Calculated properties

| crystal | symmetry | theory | net magnetization [μ_B/atom] |
|---|---|---|---|
| LiMnO4V | No. 63 | r2SCAN+rVV10 | 0.00 |
| MnNi2O6Rh | No. 146 | r²SCAN | 0.00 |
| Li11Be2N5 | R3m | r²SCAN | 0.00 |
| F3HgRb | No. 194 | r2SCAN+rVV10 | 0.00 |